Simulation summary

formula  symmetry  case  theory  remark  result  lab value
Mn5Ge3  P63/mcm  -  DFT (PBE)  -  crystal density 7.455 g/cm^3; average distance from each atom to its closest neighbor 2.466 angstrom; unit-cell edge length a 7.139 angstrom; unit-cell edge length c 4.972 angstrom; mean distance between the germanium site and the 11 closest atoms 2.621 angstrom  a = 7.184, c = 5.05 Å (hexagonal)
hexagonal TaCsS3  #186  -  DFT (PBEsol)  -  E_form -1.17 eV/atom  -
K6OBr4  R-3c  -  DFT (r2SCAN)  -  mean atomic volume 32.5 Å³/atom  -
trigonal Zn2HgCdS4  #156  P3m1 ordering, 30% unlike pairs  DFT (r2SCAN)  -  mean atomic volume 22.5 Å³/atom  -
InOCl  -  freestanding sheet, both in-plane lattice constants changed by +2.4%  hybrid DFT (HSE06)  -  computed minimum direct band gap 4.039 eV  -
tetragonal Cr2Nb2CN  #99  -  LDA (VWN)  -  density of states within about 0.2 eV of the Fermi energy 0.419 states/eV per atom  -
VSSe  -  freestanding sheet  DFT (PBE)  doubtful  electron work function 5.75 eV  -
B8 AlP  -  -  DFT (LDA)  -  total DOS at the Fermi energy 0.178 states/eV per atom; average electron speed at the Fermi level 5.700 10⁵ m/s  -